Simulation summary

Task: estimate the PBE result for orthorhombic ScSeS [Immm].
Answer: calculated E<sub>g</sub> 0.00 eV

Q: What does HSE06 give for orthorhombic Ba<sub>2</sub>InN [Cmcm]?
A: The calculated E<sub>g</sub> is 0.00 eV.